Crystal, System, Theory, Remark, "Vacuum level (VL) shift due to the adsorbate, referenced to the adsorbate-free surface [eV]"
"monoclinic HfO2(001) after amination, with bridge-bonded NH2 at 3.8 nm⁻² and bridge-bonded OH at 3.8 nm⁻²", "intact adsorbed Cl2, θ = 0.95 nm⁻²", r2SCAN on r2SCAN+rVV10 geometries, "the surface is metastable, as it has a lower form; at best metastable, as a reacted form is lower; a bond of the surface opens", 0.94